Simulation summary

[r2SCAN + T-matrix and Boltzmann transport] ZnInGaO4 in R3m, vacancy on O's site, ordered model, (1 Ga + 3 In)-coordinated O site, neutral, 1e20 defects/cm³ (remark: this method missed its lab check; the real, disordered material conducts heat much less well; a lower structure may have been missed; this charge state may not be the stable one): lattice contribution to the thermal conductivity in the c direction at 300 K = 12.9 W/(m K)